Simulation summary

ωB97X-D3(BJ) predicts that gaseous SnMe3(OPh)⁻ (doublet, anion of: trimethyl(phenoxo)tin) has a largest C–Sn–O bond angle of 168 °.